Formula & Functional & Remark & Result \\
\hline
cubic SrZrO₃(110) covered by hexagonal Zr(101̄1) & r2SCAN+rVV10 with HSE06 band edges & this method failed a lab check: a barrier's change between two metals on one substrate & n-type Schottky barrier 0.395 eV; p-type Schottky barrier 4.45 eV \\
tetragonal MgF₂(100)/rhombohedral KBrO₃(112̄0) heterojunction & r2SCAN+rVV10 with HSE06 band edges & - & valence-band edge of MgF₂ above that of KBrO₃ -2.23 eV; conduction-band edge of MgF₂ above that of KBrO₃ 2.62 eV \\